First-principles data

2H-WSe2 [No. 194], Pd(i) | DD-RSH-CAM | distance from the Pd atom to its nearest neighbour, Se (charge 0) 2.33 Å